{"compound": "Ir(111), with a quarter layer of O in fcc hollows (2×2)", "system": "Ti atom (bonded to 4 O, and to O of the surface) of intact adsorbed Ti(OMe)4, coverage 0.98 per nm²", "method": "r²SCAN+rVV10", "remark": "a bond of the surface opens", "minimum bond distance r_min(Ti–O) [angstrom]": 1.80, "longest Ti–O bond [angstrom]": 2.08, "d(Ti–O_surf) [angstrom]": 1.76, "height h above the top non-H atom of the adsorbate-free slab [angstrom]": 1.4}